DFT results

With r2SCAN+rVV10, we obtain for C10H16N2S4 (space group P-1) a mean electron mass of 7.50 m_e.

Calculations on LaAl₃AmO₇ (space group P2₁) with r2SCAN yield a mean electron mass of 0.58 m_e.

With r2SCAN+rVV10, we obtain for NpS₂I₂ (space group C2/m) a mean electron mass of 17.00 m_e.

With r2SCAN, we obtain for LiZrO(PO₄) (space group C2/c) a mean electron mass of 2.10 m_e.

Calculations on w-BN with r2SCAN yield a mean electron mass of 0.41 m_e.

With r2SCAN+rVV10, we obtain for CaIn₆Te₁₀ (space group C2) a mean electron mass of 0.60 m_e.

Calculations on Li₄NI (space group Pbcm) with r2SCAN yield a mean electron mass of 0.36 m_e.

With r2SCAN, we obtain for Tl₂UO₄ (space group I4/mmm) a mean electron mass of 14.00 m_e.

With r2SCAN+rVV10, we obtain for Cs₃BiCl₆ (space group C2/c) a mean electron mass of 1.20 m_e.

Calculations on U(BH₄)₄ (space group Cmcm) with r2SCAN+rVV10 yield a mean electron mass of 5.40 m_e.

Calculations on Sr₂BiScO₆ (space group Fm3̄m) with r2SCAN yield a mean electron mass of 0.55 m_e.

Calculations on TiBr2Cl (space group Amm2) with r2SCAN+U+rVV10 yield a mean electron mass of 8.60 m_e.